Computed values

* ThOSe (P4/nmm), holes: r²SCAN + SOC (remark: The undoped crystal's own electrons and holes change the coefficient by 10 μV/K or more up to 10¹⁸ per cm³ at 900 K, and the second set's often at heavier doping and lower temperature too. Those values hang on the gap, and on giving electrons and holes the same relaxation time. r2SCAN usually makes a gap too narrow. HSE06 gives these bands a gap of 1.36 eV) absolute Seebeck coefficient S(T = 300 K) at doping level N = 1e+18 cm⁻³ 391 μV/K, absolute Seebeck coefficient S(T = 300 K) at doping level N = 1e+19 cm⁻³ 209 μV/K, absolute Seebeck coefficient S(T = 300 K) at doping level N = 1e+20 cm⁻³ 99 μV/K, absolute Seebeck coefficient S(T = 300 K) at doping level N = 1e+21 cm⁻³ 29 μV/K
* Cd₂ZnO₃ (Imm2), negative charge carriers (e⁻): HSE06 + SOC absolute Seebeck coefficient S(T = 300 K) at doping level N = 1e+18 cm⁻³ -275 μV/K, absolute Seebeck coefficient S(T = 300 K) at doping level N = 1e+19 cm⁻³ -108 μV/K, absolute Seebeck coefficient S(T = 300 K) at doping level N = 1e+20 cm⁻³ -30 μV/K
* SrCuTaS₄ (P2₁/m), hole transport: HSE06 + SOC absolute Seebeck coefficient S(T = 300 K) at doping level N = 1e+18 cm⁻³ 652 μV/K, absolute Seebeck coefficient S(T = 300 K) at doping level N = 1e+19 cm⁻³ 454 μV/K, absolute Seebeck coefficient S(T = 300 K) at doping level N = 1e+20 cm⁻³ 262 μV/K, absolute Seebeck coefficient S(T = 300 K) at doping level N = 1e+21 cm⁻³ 110 μV/K
* SrMgGe (Pnma), negative charge carriers (e⁻): HSE06 + SOC absolute Seebeck coefficient S(T = 300 K) at doping level N = 1e+18 cm⁻³ -393 μV/K, absolute Seebeck coefficient S(T = 300 K) at doping level N = 1e+19 cm⁻³ -204 μV/K, absolute Seebeck coefficient S(T = 300 K) at doping level N = 1e+20 cm⁻³ -101 μV/K, absolute Seebeck coefficient S(T = 300 K) at doping level N = 1e+21 cm⁻³ -57 μV/K